Computed values

formula & symmetry & functional & result \\
\hline
Tl2GeBrCl3 & #107 & r2SCAN+rVV10 shifted to the HSE06 gap & refractive index for 589 nm light polarised normal to the c axis 2.81; refractive index along the c axis at 589 nm 2.44 \\
Ni3PdO6 & #146 & r2SCAN+U shifted to the HSE06 gap & refractive index for 589 nm light polarised normal to the c axis 3.82; refractive index along the c axis at 589 nm 3.85 \\
Tl2CaMgBr6 & #148 & r2SCAN+rVV10 shifted to the HSE06 gap & refractive index for 589 nm light polarised normal to the c axis 2.03; refractive index along the c axis at 589 nm 1.99 \\
NaCaB5O6(OH)6·5H2O & P-1 & r2SCAN+rVV10 shifted to the HSE06 gap & refractive index (589 nm, 37° from c) 1.51; refractive index n at 21° from [100] (λ = 589 nm) 1.52; n (λ = 589 nm, E at 42° to b) 1.54 \\
zircon-type scandium phosphate & - & r2SCAN shifted to the HSE06 gap & refractive index for 589 nm light polarised normal to the c axis 1.79; refractive index along the c axis at 589 nm 1.89 \\
C14H11ClF3N & #2 & r2SCAN+rVV10 shifted to the HSE06 gap & refractive index (589 nm, 44° from c) 1.56; n (λ = 589 nm, E at 24° to b) 1.88; refractive index n at 44° from [100] (λ = 589 nm) 2.41 \\
ZrSnBr6 & #12 & r2SCAN+rVV10 shifted to the HSE06 gap & real part of the refractive index for E ∥ b at 589 nm 2.20; refractive index (589 nm, 33° from c) 2.50; refractive index n at 50° from [100] (λ = 589 nm) 2.79 \\
C8H8I2 & P21/c & r2SCAN+rVV10 shifted to the HSE06 gap & refractive index (589 nm, 38° from c) 1.88; real part of the refractive index for E ∥ b at 589 nm 1.89; refractive index n at 27° from [100] (λ = 589 nm) 2.45 \\
SnV2(P2O7)2 & #1 & r2SCAN+U shifted to the HSE06 gap & n (λ = 589 nm, E at 38° to b) 1.76; refractive index n at 52° from [100] (λ = 589 nm) 1.80; refractive index (589 nm, 47° from c) 1.83 \\
Ba4SbTe2I & #10 & r2SCAN+rVV10 shifted to the HSE06 gap & refractive index (589 nm, 49° from c) 2.63; real part of the refractive index for E ∥ b at 589 nm 2.74; refractive index n at 30° from [100] (λ = 589 nm) 2.81 \\
AgBi4F13 & #82 & r2SCAN shifted to the HSE06 gap + SOC & refractive index for 589 nm light polarised normal to the c axis 1.84; refractive index along the c axis at 589 nm 1.86 \\
C12H18MoN6O3 & #148 & r2SCAN+rVV10 shifted to the HSE06 gap & refractive index for 589 nm light polarised normal to the c axis 1.86; refractive index along the c axis at 589 nm 1.76 \\